Calculated properties

According to DFT (PBEsol), a ruthenium substitutional on iron (Ru_Fe) (site 1 of 2) in Fe₄Ir₇Ni [P3̄m1] (25% Ru substitution) has an electronic DOS in a window of about ±0.4 eV centered on the Fermi energy of 1.120 states/eV per atom, a spin polarization near EF of 4.75 %, a net spin magnetisation per cell of 6.538 Bohr magnetons and a maximum local spin moment of 2.321 Bohr magnetons.